First-principles data

[PBEsol on r2SCAN geometries] Pt_Ru in a-Ru80P20, mean over sites (remark: the same calculation in r2SCAN missed its lab check; a learned potential made the glass; sites were chosen for an easy hop of the host's atom): activation energy of the vacancy hop relative to Ru's own (barrier difference less binding) = -0.24 eV